* C6H2Cl2O4 (space group No. 14), under 1.5 GPa: HSE06+D3(BJ) electron effective mass 2.72 m_e
* Rb2FeSe2O6 (space group No. 166): OFR2 (remark: doubtful) electron effective mass 6.72 m_e
* Cs2SF2Br4 (space group No. 139): DFT-PBEsol electron effective mass 0.59 m_e
* CsScTe2 (space group Ama2): TPSS (remark: doubtful) electron effective mass 2.08 m_e
* Mg2CdZnTe4 (space group No. 8), ε_[001] = -1%, uniaxial: DFT-PBEsol electron effective mass 0.13 m_e
* tantalum(V) oxide (Ta2O5) (space group No. 55), ε_[100] = +1%, uniaxial: DFT-PBEsol electron effective mass 0.69 m_e
* SrNb2Se6 (space group No. 162): DFT-PBEsol (remark: doubtful: the gap is so narrow that the bands may be inverted) electron effective mass 0.57 m_e
* CdZn4SeTe4 (space group No. 8): DFT-PBEsol (remark: doubtful: it relaxed to a cell whose proportions differ from the given one's by over 8%) electron effective mass 0.08 m_e
* cinnabar (mercuric sulfide), under 2 GPa: PBEsol+D3(BJ) electron effective mass 0.68 m_e [experimental value: HgS (sphalerite, F-43m) at ambient pressure: electron mass 0.045 m_e]
* MgHgZn3Se5 (space group Imm2): WC electron effective mass 0.09 m_e
* Cs2TlCl5 (space group No. 107), ε_[110] = -1.5%, uniaxial: DFT-HSE06 electron effective mass 0.71 m_e
* C18H8N4O2 (space group No. 12), under 1 GPa: DFT (LDA) (remark: doubtful) electron effective mass 1.14 m_e
* Y2SnTe4 (space group No. 8), under 1 GPa: GLLB-SC electron effective mass 0.37 m_e
* orthorhombic tridymite (SiO2) (space group C2221): AM05 electron effective mass 0.57 m_e [experimental value: SiO2 (amorphous): electron mass 0.5 m_e (film, tunnelling effective mass, thermally grown thin oxide, Fowler-Nordheim tunnelling)]
* NaLi2LuP2 (space group No. 164): DFT-PBEsol electron effective mass 0.41 m_e
* LiZrIrSi (space group No. 216): TPSS electron effective mass 0.45 m_e